formula	space group	system	functional	result
Ca2SnO4 (dicalcium stannate)	Pbam, no. 55	(010) in-plane biaxial strain of +3%, no out-of-plane cell relaxation	r2SCAN	energy difference ΔE with respect to the unstrained lattice 20.60 meV per atom; ⟨σ∥⟩ (tension positive) 8.145 GPa
TiRuRhAl	F-43m, no. 216	(110) plane strained biaxially by +1.2%	HSE06	energy difference ΔE with respect to the unstrained lattice 5.045 meV per atom; ⟨σ∥⟩ (tension positive) 5.460 GPa
Zn2SnGeN4	Pmn21	+1.5% biaxial strain in the (010) plane	PET-MAD-S 1.6 (machine-learned potential)	energy difference ΔE with respect to the unstrained lattice 5.586 meV per atom; ⟨σ∥⟩ (tension positive) 4.731 GPa
Hg4SSe2Te	R3m, no. 160	(10-10) plane strained biaxially by +1.5%	PBEsol	energy difference ΔE with respect to the unstrained lattice 2.430 meV per atom; ⟨σ∥⟩ (tension positive) 0.952 GPa
GeBi6Te10	R-3m	-3.6% biaxial strain in the (0001) plane	PET-MAD-S 1.6+D3(BJ) (machine-learned potential)	energy difference ΔE with respect to the unstrained lattice 17.18 meV per atom; ⟨σ∥⟩ (tension positive) -2.347 GPa
Pb7S3SeTe3	R3m, no. 160	(10-10) in-plane biaxial strain of -4.5%, no out-of-plane cell relaxation	PBEsol	energy difference ΔE with respect to the unstrained lattice 50.80 meV per atom; ⟨σ∥⟩ (tension positive) -6.818 GPa
MgAl2GeO6	P-3m1, no. 164	(0001) plane strained biaxially by -2.4%	PET-OMAD-S+D3(BJ) (machine-learned potential)	energy difference ΔE with respect to the unstrained lattice 16.50 meV per atom; ⟨σ∥⟩ (tension positive) -10.96 GPa
TaGeNi12Ga2	I4/mmm	-4.5% biaxial strain in the (001) plane	PET-MAD-S 1.6 (machine-learned potential)	energy difference ΔE with respect to the unstrained lattice 46.43 meV per atom; ⟨σ∥⟩ (tension positive) -16.14 GPa
orthorhombic caesium lead bromide	Pnma, no. 62	+1% uniaxial deformation along [001]	PBEsol	energy difference ΔE with respect to the unstrained lattice 0.187 meV per atom; uniaxial stress σ (positive in tension) 0.169 GPa
Hf2CSe MAX phase	-	(0001) plane strained biaxially by +1.6%	PET-MAD-S 1.6 (machine-learned potential)	energy difference ΔE with respect to the unstrained lattice 7.933 meV per atom; ⟨σ∥⟩ (tension positive) 4.963 GPa
ordered NaSi0.75Ge0.25	Pmm2, no. 25	(010) plane strained biaxially by -1%	PET-OMAD-S (machine-learned potential)	energy difference ΔE with respect to the unstrained lattice 1.292 meV per atom; ⟨σ∥⟩ (tension positive) -0.909 GPa
Mn4FeNi3	Pmmm	+2% uniaxial strain along [010]	SevenNet-0 (machine-learned potential)	energy difference ΔE with respect to the unstrained lattice 2.319 meV per atom; uniaxial stress σ (positive in tension) 3.110 GPa